Computed values

W2S3Se, sheet
functional: HSE06
remark: doubtful
E_vac − E_CBM: 3.56 eV

GeSb2SeTe3, sheet, +0.5% biaxial strain in its plane
functional: PBEsol
remark: doubtful
E_vac − E_CBM: 4.60 eV

WTe2 (tungsten ditelluride), 2D sheet
functional: PBEsol
E_vac − E_CBM: 3.57 eV

ordered W0.5Mo0.5Se2, 2D sheet, at the lattice parameters of WMoS4
functional: SCAN
E_vac − E_CBM: 3.73 eV

Bi1 Sb1 Te3, 2D sheet
functional: LDA
E_vac − E_CBM: 4.51 eV

SnSe (tin selenide), 2D sheet
functional: rSCAN
remark: doubtful
E_vac − E_CBM: 3.22 eV

ZrSSe, sheet
functional: LDA
remark: doubtful
E_vac − E_CBM: 5.37 eV

PbCl2 (lead chloride), 2D sheet
functional: PBEsol
E_vac − E_CBM: 4.29 eV

MoS2 (molybdenum disulfide), 2D sheet, εxx = +3%, other strain components zero, x ∥ shortest lattice vector
functional: PBEsol
remark: doubtful: the k-points may have missed a band edge, or a crossing of bands
E_vac − E_CBM: 4.42 eV

Hf1 I2 Te2, 2D sheet
functional: r2SCAN
E_vac − E_CBM: 4.11 eV

ordered Mo0.5W0.5S2, 2D sheet, +4.5% in-plane uniaxial strain perpendicular to the shortest lattice vector, other dimensions fixed
functional: HSEsol
E_vac − E_CBM: 4.42 eV

Hf1 S1 Se1, 2D sheet
functional: HSE06
remark: doubtful
E_vac − E_CBM: 4.74 eV

ordered AlSe0.5S0.5, 2D sheet
functional: PBEsol
remark: doubtful
E_vac − E_CBM: 4.10 eV

Pb2SSe, sheet, +2% biaxial strain in its plane
functional: r2SCAN
remark: doubtful
E_vac − E_CBM: 2.86 eV

Br1 P1 Zn2, 2D sheet, εxx = +1.5%, other strain components zero, x ∥ shortest lattice vector
functional: PBEsol+D3
remark: doubtful
E_vac − E_CBM: 3.87 eV

Sb2Ge3O9, sheet
functional: PBE0@PBE
E_vac − E_CBM: 1.41 eV